Crystal & Symmetry & System & Functional & Remark & Ea(Re, ⊥ c, 300 °C) for net transport, non-tracer [eV] & Common logarithm of the basal-plane net-transport diffusivity (not the tracer value) of rhenium in cm²/s at 100 °C & Common logarithm of the basal-plane net-transport diffusivity (not the tracer value) of rhenium in cm²/s at 300 °C & Common logarithm of the basal-plane net-transport diffusivity (not the tracer value) of rhenium in cm²/s at 400 °C \\
\hline
Re2Al & I4/mmm, #139 & Re-rich by 0.2 at.% & RPBE + transition-state theory with an assumed prefactor & the same calculation in r2SCAN missed its lab check on diffusion in compounds; the path's top is no true saddle, so the barrier is a little low; a lower path may exist & 4.78 & -64.1 & -41.6 & -35.3 \\